| compound | space group | experimental value | theory | result |
|---|---|---|---|---|
| I12 P4 Pb1 Zn11 | Pm, monoclinic | - | r²SCAN with spin-orbit coupling | valence-band-edge valley splitting calculated with r²SCAN 0.000 meV |
| Mo5 Nb1 | Cmmm, orthorhombic | - | r2SCAN meta-GGA | net magnetic moment μ 0.0 μB per atom |
| Cu1 Hf1 S3 Tl1 | Cmcm, orthorhombic | - | r2SCAN meta-GGA | cell volume per atom 21 Å³ per atom |
| TlCaF3 | R-3 | - | HSE06 hybrid DFT | optical dielectric constant 2.37; lowest optic-mode frequency ω<sub>opt</sub>,min 51 cm-1; highest vibrational frequency 426 cm-1 |
| Au2 Ba1 H4 | P6/mmm, hexagonal | - | r2SCAN meta-GGA | net magnetic moment μ 0.0 μB per atom |
| Ge1 I2 La2 | R-3m, rhombohedral | - | r²SCAN, averaged at 300 K | average effective mass of holes 1.21 m₀ |
| zinc-blende GaSb | F-43m | refractive index 3.7 (single crystal, at 4300 nm) | r²SCAN, of the electrons alone, at long wavelengths | birefringence magnitude 0.000; index of refraction 3.895 |
| Al6 P8 Si1 Y1 | P3m1, trigonal | - | r2SCAN meta-GGA | E<sub>form</sub> -0.7 eV/atom |